Simulation summary

| crystal | symmetry | case | theory | lattice parameter along the a axis [Å] | cell length c [Å] | calculated density [g/cm3] | mean NN distance [Å] | min. Ta–1NN distance [Å] | distance from tantalum to the furthest atom in its first coordination sphere [Å] |
|---|---|---|---|---|---|---|---|---|---|
| TaNbRu₂ | No. 123 | +2.25% equibiaxial strain in (001) | DFT (PBEsol) | 3.099 | 6.598 | 12.47 | 2.712 | 2.679 | 2.679 |